A substitutional aluminum impurity at the hafnium site in monoclinic hafnia (charge -1, C1 symmetry, atom: the defect's Al, with 6 O as neighbours) was studied in r²SCAN, where its highest single-atom vibrational wavenumber with all other atoms frozen equals 403 1/cm, its Einstein-oscillator wavenumber ν̃_E for one atom vibrating along its second-stiffest axis in an otherwise rigid lattice equals 340 1/cm and its ν̃_E (softest axis, all other atoms fixed) equals 304 1/cm.
the gas-phase reaction SiCl3OCH(CH2N(CH3)2)(CH3) → CH3N(CH2)CH3 + SiCl3OCHCH3 was studied in a collision-limit estimate on ωB97M-V//PBE0-D3(BJ) with Lindemann falloff (remark: not checked against measurements), where its log10(k_max / s⁻¹) at 300 °C in 100 Pa N2, with k_max an upper bound on the rate constant equals -9.2.
Within PBE0-D3(BJ)//ωB97X-D3(BJ), the gas-phase dissociation ZnMe(OPh) → Zn(OPh) + CH3 (remark: not checked against measurements) is found to have a ΔE_diss(0 K) of 3.15 eV.
Within GGA-PBEsol, a substitutional boron impurity in Ge (germanium) (tetrahedral T_d configuration in the -1 charge state, lattice fixed at experimental values) is found to have an average B–Ge bond length (4 bonds of the defect B, 64-site supercell, single k-point) of 2.142 Å.